Simulation summary

Formula	System	Functional	Remark	n-type SBH (polarization away from the interface) [eV]	Electron barrier Φe at the interface with positive bound polarization charge [eV]	p-type Schottky barrier with polarisation pointing away from the interface [eV]	Hole Schottky barrier height with polarization pointing toward the interface [eV]
short-circuited capacitor of tetragonal P4mm BaTiO3(001) with Ir-terminated IrAl(001) electrodes	abrupt interfaces, CsCl-type IrAl strained to match a single-domain, BaO-terminated film of 17 cation planes	spin-polarized r²SCAN+rVV10 on geometries relaxed without spin	the same calculation in HSE06 missed its lab check; the electrode is strained by up to 6.2%; carriers spilled into the film in r2SCAN+rVV10, so barriers and fields reflect a pinned band edge, not the interface	-0.32	0.67	2.56	1.58